Simulation summary

| Crystal | System | Functional | Remark | Result |
|---|---|---|---|---|
| α-cristobalite SiO2(101) with 4.9 single silanols per nm² | band of the O-H stretch of hydrogen-bonded OH bonded to Si (the 3rd highest in wavenumber of 4 such; one mode per cell) at the reacting site before the step Si-O-H* + HfCl4 → Si-O-HfCl3* + HCl (earlier: SiCl4 binds at O-H and loses Cl as HCl, then H2O replaces the grafted group's Cl with OH, releasing HCl (three times)), 1.6 nm² cell | PBEsol | not checked against measurements; rough, from few k-points | sum of the two in-plane components of the infrared intensity per cell 1500 km/mol |
| β-Si3N4(0001) (NH2: 6.0 nm⁻², NH: 6.0 nm⁻²) | band of the C-H stretch of CH2 bonded to C and N (the higher in wavenumber of 2 such; one mode per cell) at the reacting site before the step N-Hf(NH2)(NEtMe)2* + NH3 → N-Hf(NH2)2(NEtMe)* + HNEtMe (earlier: Hf(NEtMe)4 binds at N-H and loses NEtMe as HNEtMe, then NH3 replaces the grafted group's NEtMe with NH2, releasing HNEtMe), 1.5 nm² surface cell | rev-vdW-DF2 | not checked against measurements | IR intensity per cell with the field normal to the surface 7.1 km/mol |
| bare AlN(10-10) | band of the C-H stretch of CH3 bonded to N (the 3rd highest in wavenumber of 6 such; one mode per cell) at the reacting site after the step Hf(NMe2)4 → Hf(NMe2)3* + NMe2*, 0.9 nm² cell | PBEsol | not checked against measurements; the product may have lower forms; rough, from few k-points | sum of the two in-plane components of the infrared intensity per cell 23 km/mol |
| amorphous InGaZnO4 with a surface OH density of 6.9 nm⁻² | band of the bend of OH bonded to Ga (mixed with the bend of OH bonded to two Zn; the higher in wavenumber of 2 such; one mode per cell) at the reacting site before the step O-H* + O-AlMe2* → (O)2AlMe* + CH4 (earlier: AlMe3 monomer binds at O-H and loses Me as CH4), 1.2 nm² surface cell | r²SCAN+rVV10 | not checked against measurements; one small patch, and a learned potential made the glass; noisy force constants | IR intensity per cell with the field normal to the surface 3.0 km/mol |